Calculated properties

Compound & Case & Theory & Remark & Result \\
\hline
α-Al$_2$O$_3$(0001) bearing 15.3 bridging OH per nm² (hydroxylated) & reaction O-H* + O-Al(OH)2* → (O)2Al(OH)* + H2O (condensation; following O-H* + AlMe3 → O-AlMe2* + CH4 and then O-AlMe2* + H2O → O-AlMe(OH)* + CH4 and then O-AlMe(OH)* + H2O → O-Al(OH)2* + CH4; the grafted Al is bonded to one O and one OH of the surface), 1.37 nm² supercell & transition-state theory on r2SCAN+rVV10 & not checked against measurements; the products lie above the transition state & base-10 logarithm of the rate constant in s⁻¹ for crossing the activation barrier at 100 °C 3.7; base-10 logarithm of the rate constant in s⁻¹ for crossing the activation barrier at 200 °C 5.6; base-10 logarithm of the rate constant in s⁻¹ for crossing the activation barrier at 300 °C 6.8; base-10 logarithm of the rate constant in s⁻¹ for crossing the activation barrier at 400 °C 7.6 \\
(101) surface of α-cristobalite SiO$_2$ with 4.9 Q³ silanols per nm² & reaction Ga-O-H* + Zr(NMe2)4 → Ga-O-Zr(NMe2)3* + HNMe2 (next cycle's ligand exchange; following O-H* + GaMe3 → O-GaMe2* + CH4 and then O-GaMe2* + H2O → O-GaMe(OH)* + CH4 and then O-GaMe(OH)* + H2O → O-Ga(OH)2* + CH4; the grafted Ga is bonded to one O and one OH of the surface), 1.63 nm² supercell & transition-state theory on rev-vdW-DF2//r2SCAN+rVV10 & r2SCAN+rVV10 missed its lab check on barriers; a lower path may exist; other bonds change too; the products lie above the transition state; the starting surface has a lower form & log10(k/s⁻¹) from the adsorbed state at 100 °C 6.6; log10(k/s⁻¹) from the adsorbed state at 200 °C 8.0; log10(k/s⁻¹) from the adsorbed state at 300 °C 8.9; log10(k/s⁻¹) from the adsorbed state at 400 °C 9.6 \\
W(110) with a terrace Cl coverage of 0.9 nm⁻² & etch step *WO + *Cl → WOCl(g) (the W is an adatom, and takes Cl from the terrace), 1.13 nm² surface cell & transition-state theory on rev-vdW-DF2//r2SCAN+rVV10 & not checked against measurements; a higher saddle may lie on the way; the products lie above the transition state; the saddle may be that of another motion & log10 of the barrier-crossing rate constant in s⁻¹ at 25 °C 9.5; log10 of the barrier-crossing rate constant in s⁻¹ at 250 °C 10.9; log10 of the barrier-crossing rate constant in s⁻¹ at 600 °C 11.7 \\
hydroxylated monoclinic ZrO2(-111), with 4.5 bridging OH per nm² & reaction O-H* + AlEt3 → O-AlEt2* + C2H6 (first ligand exchange), 1.33 nm² cell & transition-state theory on rev-vdW-DF2//r2SCAN+rVV10 & r2SCAN+rVV10 missed its lab check on barriers & log10(k/s⁻¹) from the adsorbed state at 100 °C 5.7; log10(k/s⁻¹) from the adsorbed state at 200 °C 7.1; log10(k/s⁻¹) from the adsorbed state at 300 °C 8.0; log10(k/s⁻¹) from the adsorbed state at 400 °C 8.6 \\
fluorinated anatase TiO2(101), with 5.2 terminal F and 5.2 bridging F per nm² & etch step *TiF + *O + HF(g) + HF(g) → *TiF-F + *O-H + HF(g), where F is shared with Ti (HF splitting its H-F bond over TiF and O, with a second HF as the proton's relay), at a site with one Ti that starts bonded to O at 1.86, O at 1.93, O at 1.93, O at 1.96, O at 2.00 and F at 1.98 Å, 1.16 nm² cell & transition-state theory on r2SCAN+rVV10 & not checked against measurements; the products lie above the transition state & log10(k/s⁻¹) for barrier crossing from the adsorbed state at 25 °C -2.8; log10(k/s⁻¹) for barrier crossing from the adsorbed state at 250 °C 2.7; log10(k/s⁻¹) for barrier crossing from the adsorbed state at 600 °C 5.6 \\
Si(100)-(2×1), with one H on each dimer atom & reaction Si-H* + GeBr4 → Si-GeBr3* + HBr (ligand exchange on a hydrogen-ended surface), 1.18 nm² cell & transition-state theory on rev-vdW-DF2//r2SCAN+rVV10 & not checked against measurements & log10(k/s⁻¹) from the adsorbed state at 300 °C 2.0; log10(k/s⁻¹) from the adsorbed state at 400 °C 3.7 \\
uncovered Co(0001) surface & reaction CCTBA → CO* + C11H10Co2O5* (dissociative adsorption), 0.84 nm² surface cell & transition-state theory on rev-vdW-DF2//r2SCAN+rVV10 & r2SCAN+rVV10 missed its lab check on barriers; crowded by its periodic images & log10(k/s⁻¹) from the adsorbed state at 100 °C 6.9; log10(k/s⁻¹) from the adsorbed state at 200 °C 8.2; log10(k/s⁻¹) from the adsorbed state at 300 °C 9.1; log10(k/s⁻¹) from the adsorbed state at 400 °C 9.7 \\
otherwise clean InAs(001) with the β2(2×4) reconstruction & reaction C2H5* → H* + C2H4(g) (β-hydride elimination; the group's β H atom goes to a surface As atom that is bonded to its site) at a threefold atom at the trench's edge and the dimer atom that it bears (In-C2H5 and bare As), 2.96 nm² surface cell & transition-state theory on r2SCAN+rVV10 & not checked against measurements & log k (base 10, s⁻¹) relative to the beginning of the reaction pathway, T = 400 °C 3.7; log k (base 10, s⁻¹) relative to the beginning of the reaction pathway, T = 550 °C 5.4; log k (base 10, s⁻¹) relative to the beginning of the reaction pathway, T = 700 °C 6.5 \\
(0001) surface of β-Si$_3$N$_4$ with 6.0 NH$_2$ nm⁻² and 6.0 NH nm⁻² & etch step (*N)2(*NH)SiF + HF(g) + iPrOH(g) → (*N)2SiF2···*NH2 + CH3(CH(CH3)(OH))(g) (HF adding across the Si-N back bond (to *NH), with iPrOH as the proton's relay), 1.50 nm² surface cell & transition-state theory on RPBE//r2SCAN+rVV10 & r2SCAN+rVV10 missed its lab check on barriers & log10(k/s⁻¹) from the adsorbed state at 25 °C -10.6; log10(k/s⁻¹) from the adsorbed state at 250 °C -0.7; log10(k/s⁻¹) from the adsorbed state at 600 °C 4.6 \\
(11$\bar{2}$0) facet of α-AlF$_3$ & ligand transfer F* + AlCl(CH3)2 → Cl* + AlF(CH3)2, which hands Cl to a top Al atom (originally bonded to 5 F), 1.39 nm² surface cell & transition-state theory on r2SCAN+rVV10 & this method missed its lab check on barriers; a higher saddle may lie on the way; a lower path may exist; the products lie above the transition state & log10(k/s⁻¹) from the adsorbed state at 150 °C 10.4; log10(k/s⁻¹) from the adsorbed state at 250 °C 10.8; log10(k/s⁻¹) from the adsorbed state at 350 °C 11.0 \\
clean (110) surface of GaP & etch step *GaF2 + HF(g) → *GaF2-F + H (on 1 P), where F is shared with Ga (HF splitting its H-F bond; once the site has reacted with 2 HF), 1.25 nm² surface cell & transition-state theory on rev-vdW-DF2//r2SCAN+rVV10 & not checked against measurements; a barrierless path may exist & decadic logarithm of the reaction rate constant in s⁻¹ for an intermediate passing over the barrier at 25 °C 3.8; decadic logarithm of the reaction rate constant in s⁻¹ for an intermediate passing over the barrier at 250 °C 7.5; decadic logarithm of the reaction rate constant in s⁻¹ for an intermediate passing over the barrier at 600 °C 9.5 \\
Ge(001)-(2×1) with all other surface sites capped by Cl & reaction SbH3(g) → SbH2* + H* (dissociative adsorption) at the two atoms of one dimer (bare Ge and bare Ge), 2.56 nm² surface cell & transition-state theory on HSE06-D3(BJ)//r2SCAN+rVV10 & r2SCAN+rVV10 missed its lab check on barriers & log10(k/s⁻¹) from the adsorbed state at 300 °C 6.3; log10(k/s⁻¹) from the adsorbed state at 400 °C 7.3; log10(k/s⁻¹) from the adsorbed state at 500 °C 8.0 \\
monoclinic HfO$_2$($\bar{1}$11) hydroxylated to 2.3 terminal OH/nm² and 2.3 bridging OH/nm², with 2.3 H$_2$O/nm² & reaction O-H* + WF6 → O-WF5* + HF (first ligand exchange), 1.31 nm² supercell & transition-state theory on rev-vdW-DF2//r2SCAN+rVV10 & r2SCAN+rVV10 missed its lab check on barriers; a higher saddle may lie on the way; the products lie above the transition state & log10(k/s⁻¹) from the adsorbed state at 100 °C -0.2; log10(k/s⁻¹) from the adsorbed state at 200 °C 2.7; log10(k/s⁻¹) from the adsorbed state at 300 °C 4.5; log10(k/s⁻¹) from the adsorbed state at 400 °C 5.8 \\
(0001) surface of LaF$_3$ & ligand transfer F* + AlCl(CH3)2 → Cl* + AlF(CH3)2, which hands Cl to a top La atom (originally bonded to 9 F; already with 2 Cl in place of as many F), 1.33 nm² surface cell & transition-state theory on ωB97M-V//r2SCAN+rVV10 & r2SCAN+rVV10 missed its lab check on barriers; a higher saddle may lie on the way; a lower path may exist; the products lie above the transition state; the saddle may be that of another motion & log10(k/s⁻¹) from the adsorbed state at 150 °C 6.2; log10(k/s⁻¹) from the adsorbed state at 250 °C 7.4; log10(k/s⁻¹) from the adsorbed state at 350 °C 8.3 \\
otherwise H-covered diamond(001)-2×1 & reaction BH2* → BH* + H* (decomposition of an adsorbed fragment; the group's H moves to a surface C atom that is bonded to its site) at the two atoms of one dimer (C-BH2 and bare C), 1.01 nm² cell & transition-state theory on ωB97M-V//r2SCAN+rVV10 with a CCSD(T) cluster correction & r2SCAN+rVV10 missed its lab check on barriers; the surface rearranged as it relaxed & log₁₀ of the first-order rate constant for barrier crossing at 700 °C, in s⁻¹ 7.9; log₁₀ of the first-order rate constant for barrier crossing at 900 °C, in s⁻¹ 8.8; log₁₀ of the first-order rate constant for barrier crossing at 1100 °C, in s⁻¹ 9.5 \\
bare Rh(111) & reaction WCl4* → WCl3* + Cl* (further dissociation; following WCl5 → WCl4* + Cl*; the grafted W is bonded to four Rh of the surface), 0.99 nm² cell & transition-state theory on rev-vdW-DF2//r2SCAN+rVV10 & not checked against measurements; its electronic state is in doubt; r2SCAN+rVV10's magnetism here may be an artefact & log₁₀ of the first-order rate constant for barrier crossing at 100 °C, in s⁻¹ 9.9; log₁₀ of the first-order rate constant for barrier crossing at 200 °C, in s⁻¹ 10.5; log₁₀ of the first-order rate constant for barrier crossing at 300 °C, in s⁻¹ 10.9; log₁₀ of the first-order rate constant for barrier crossing at 400 °C, in s⁻¹ 11.1 \\
Si$_{0.5}$Ge$_{0.5}$(100):OH,H with OH bonded to each dimer Si and H to each dimer Ge, on alternate sides of the row & reaction O-H* + InMe3 → O-InMe2* + CH4 (first ligand exchange), 1.22 nm² surface cell & transition-state theory on ωB97M-V//r2SCAN+rVV10 & r2SCAN+rVV10 missed its lab check on barriers; one random arrangement of the alloy & log10(k/s⁻¹) from the adsorbed state at 300 °C 5.3; log10(k/s⁻¹) from the adsorbed state at 400 °C 6.4 \\
clean Si(001)-2x1, As top layer & reaction In (adatom) + As (top layer) → In (top layer) + As (adatom) (an adatom's exchange into the top layer), 2.36 nm² surface cell & transition-state theory on RPBE//r2SCAN+rVV10 & not checked against measurements; a higher saddle may lie on the way & log₁₀ of the first-order rate constant for barrier crossing at 400 °C, in s⁻¹ 1.4; log₁₀ of the first-order rate constant for barrier crossing at 600 °C, in s⁻¹ 3.9; log₁₀ of the first-order rate constant for barrier crossing at 800 °C, in s⁻¹ 5.5; log₁₀ of the first-order rate constant for barrier crossing at 1000 °C, in s⁻¹ 6.6 \\
hydroxylated ZnO (wurtzite) (0001), 5.6 bridging OH/nm^2 & reaction O-Sn(OMe)3* + H2O → O-Sn(OH)(OMe)2* + MeOH (co-reactant's ligand exchange; following O-H* + Sn(OMe)4 → O-Sn(OMe)3* + MeOH; the grafted Sn is bonded to one O and one OH of the surface), 1.08 nm² surface cell & transition-state theory on r2SCAN+rVV10 & this method missed its lab check on barriers; a higher saddle may lie on the way; the barrier may be largely the molecule's release from another site; the polar slab has an unscreened field; the products lie above the transition state & log10(k/s⁻¹) from the adsorbed state at 100 °C 2.9; log10(k/s⁻¹) from the adsorbed state at 200 °C 5.2; log10(k/s⁻¹) from the adsorbed state at 300 °C 6.8; log10(k/s⁻¹) from the adsorbed state at 400 °C 7.9 \\
uncovered Ir(111) surface & reaction Ti(NMe2)4 → Ti(NMe2)3* + NMe2* (dissociative adsorption), 1.02 nm² surface cell & transition-state theory on rev-vdW-DF2//r2SCAN+rVV10 & r2SCAN+rVV10 missed its lab check on barriers; crowded by its periodic images; the saddle may be that of another motion & log10(k/s⁻¹) from the adsorbed state at 100 °C 5.8; log10(k/s⁻¹) from the adsorbed state at 200 °C 7.5; log10(k/s⁻¹) from the adsorbed state at 300 °C 8.6; log10(k/s⁻¹) from the adsorbed state at 400 °C 9.4 \\
bare Al(111) & reaction ZnEt* → Zn* + Et* (further dissociation; following ZnEt2 → ZnEt* + Et*; the grafted Zn is bonded to three Al of the surface), 1.10 nm² cell & transition-state theory on r2SCAN+rVV10 & not checked against measurements & log₁₀ of the first-order rate constant for barrier crossing at 100 °C, in s⁻¹ 3.1; log₁₀ of the first-order rate constant for barrier crossing at 200 °C, in s⁻¹ 5.0; log₁₀ of the first-order rate constant for barrier crossing at 300 °C, in s⁻¹ 6.3; log₁₀ of the first-order rate constant for barrier crossing at 400 °C, in s⁻¹ 7.2 \\
bare GaAs(110) & reaction MeOH → OMe* + H* (dissociative adsorption), 1.35 nm² cell & transition-state theory on r2SCAN+rVV10 & this method missed its lab check on barriers & log10(k/s⁻¹) from the adsorbed state at 400 °C 2.8 \\
clean Ge(001)-2x1 & reaction AsH2C(CH3)3(g) → AsHC(CH3)3* + H* (dissociative adsorption; AsHC(CH3)3 goes to the Ge atom and H to the Sn atom) at the two atoms of one dimer (bare Ge and bare Sn), 2.56 nm² surface cell & transition-state theory on HSE06-D3(BJ)//r2SCAN+rVV10 & r2SCAN+rVV10 missed its lab check on barriers & log10(k/s⁻¹) from the adsorbed state at 300 °C 3.9; log10(k/s⁻¹) from the adsorbed state at 400 °C 5.2; log10(k/s⁻¹) from the adsorbed state at 500 °C 6.2 \\
bare Pt(111) & reaction WF5* → WF4* + F* (further dissociation; following WF6 → WF5* + F*; the grafted W is bonded to one Pt of the surface), 1.07 nm² cell & transition-state theory on RPBE//r2SCAN+rVV10 & not checked against measurements; its electronic state is in doubt & log₁₀ of the first-order rate constant for barrier crossing at 100 °C, in s⁻¹ -3.2; log₁₀ of the first-order rate constant for barrier crossing at 200 °C, in s⁻¹ 0.1; log₁₀ of the first-order rate constant for barrier crossing at 300 °C, in s⁻¹ 2.1; log₁₀ of the first-order rate constant for barrier crossing at 400 °C, in s⁻¹ 3.6 \\
hydroxylated rutile SnO$_2$(110) at terminal and bridging OH coverages of 4.7 and 4.7 per nm² & reaction O-H* + O-SnI3* → (O)2SnI2* + HI (later ligand exchange; following O-H* + SnI4 → O-SnI3* + HI; the grafted Sn is bonded to one O and one OH of the surface), 1.29 nm² surface cell & transition-state theory on rev-vdW-DF2//r2SCAN+rVV10 & r2SCAN+rVV10 missed its lab check on barriers; a lower path may exist; sensitive to the slab's thickness; the products lie above the transition state; the saddle may be that of another motion & log₁₀ of the first-order rate constant for barrier crossing at 100 °C, in s⁻¹ 0.2; log₁₀ of the first-order rate constant for barrier crossing at 200 °C, in s⁻¹ 3.0; log₁₀ of the first-order rate constant for barrier crossing at 300 °C, in s⁻¹ 4.8; log₁₀ of the first-order rate constant for barrier crossing at 400 °C, in s⁻¹ 6.0 \\